formula; case; method; remark; largest void radius r_void to the nearest atomic center at ε = 30% [angstrom]; maximum lateral displacement between neighbouring atoms at 30% strain [angstrom]
Bi substituting for Al at the Σ7 (321)[-111] symmetric tilt grain boundary in fcc Al; one Bi atom per 0.30 nm² of boundary, pulled along its normal at 0 K with the lateral lattice held, 52-site bicrystal 4.9 Å across at its narrowest with boundaries 14 Å apart, strain counted from the clean bicrystal's length; r2SCAN meta-GGA; not fully relaxed; 3.5; 3.2